Simulation summary

crystal, system, method, remark, O 1s core-level binding energy shift relative to the O average in the defect-free film [eV]
amorphous InGaZnO₄ cooled from the melt at 3 K/ps, "O atom (of a hydroxyl; neighbours Ga at 1.91 Å (which has 5 O), In at 2.31 Å (3 O); H at 0.967 Å; 0.97 Å from the defect) at interstitial H (charge -1; as a hydroxyl; nearest metals Ga at 2.4 Å, In at 2.6 Å, Ga at 2.7 Å, Ga at 2.9 Å and Zn at 3.1 Å)", LAK ΔSCF on r2SCAN geometries, "a learned potential made the glass; metals trap two of the electrons, and in HSE06 such forms are almost never as stable as charge +1; without the cell's charged background, about 0.2 eV higher per unit of positive charge", 0.81